First-principles data

Mg<sub>2</sub>Co<sub>2</sub>Sn [No. 127] was studied in PBEsol+SOC, where its net spin moment equals 0.18 Bohr magnetons per atom.